We ran r2SCAN meta-GGA on Re2Al (space group I4/mmm) and found that its Fermi-level DOS projected onto Re 5d orbitals (per eV per Re atom) is 0.56 and its Fermi-level DOS projected onto Al 3p orbitals (per eV per Al atom) is 0.10. We ran r2SCAN meta-GGA on ZrTi2Ni9 (space group R3m, No. 160) and found that its Fermi-level DOS projected onto Zr 4d orbitals (per eV per Zr atom) is 0.15, its Fermi-level DOS projected onto Ti 3d orbitals (per eV per Ti atom) is 0.23 and its Fermi-level DOS projected onto Ni 3d orbitals (per eV per Ni atom) is 0.24.